Mo2CoRu [I4/mmm, No. 139] / DFT (r2SCAN) / Weiss temperature θW: 160 K / bandwidth of the spin-wave dispersion: 191 meV
Ti3Pd2Al3 [Immm, No. 71] / DFT (r2SCAN) / Weiss temperature θW: 139 K
FeB4 [P63/mmc] / DFT (r2SCAN) / Weiss temperature θW: 264 K
12R-Ba4CeMn3O12 / DFT (r2SCAN) / Weiss temperature θW: -188 K